First-principles data

crystal, symmetry, case, method, remark, result
Pd3PtTe4, No. 12, -, r²SCAN, -, polycrystalline longitudinal elastic wave velocity v_l 3.694 km s⁻¹; S-wave velocity of the polycrystalline material 1.368 km s⁻¹; θ_D^el 165.5 K
RuAg4, R-3m, -, GGA-PBEsol, -, frequency of the lowest Γ-point optical mode (negative values denote imaginary frequencies) 44.98 cm⁻¹
Ni2GeO6, C2/m, -, HSE, -, calculated band gap 2.73 eV
Mn3Co4Ru2Bi3, No. 44, -, HSE12s, doubtful, cell volume per atom 16.8 Å^3/atom
Hf2PtS6, No. 164, -, rVV10, -, cell volume per atom 21.6 Å^3/atom
SiSe2F5, No. 12, +1.5% shear strain between [100] and [010], v2-sregTM, -, average DOS within approximately ±0.2 eV of the Fermi level 0.116 states/eV per atom
Sc3VRu4, No. 123, -, GGA-PBEsol, -, average DOS within approximately ±0.2 eV of the Fermi level 0.510 states/eV per atom; G_Hill 79.00 GPa; Hill-averaged Young's modulus 206.7 GPa; elastic stiffness c11 338.5 GPa; elastic stiffness c12 104.2 GPa; elastic stiffness c13 108.2 GPa
HfIrRhNi, Pmmm, -, GGA-PBEsol, without LO-TO splitting, top zone-centre optical mode 223 cm⁻¹
MgTaIr2, No. 225, -, GGA-PBEsol, -, frequency of the lowest Γ-point optical mode (negative values denote imaginary frequencies) 105.3 cm⁻¹
BiRhBr6, No. 5, -, LDA, -, frequency of the lowest Γ-point optical mode (negative values denote imaginary frequencies) -25.88 cm⁻¹
K2MgGeSe4, I-42m, +1.2% biaxial strain in the (110) plane, r²SCAN, without LO-TO splitting, top zone-centre optical mode 306 cm⁻¹
BiSbTe2I2, No. 6, -, HSE06+D3, -, cell volume per atom 37.6 Å^3/atom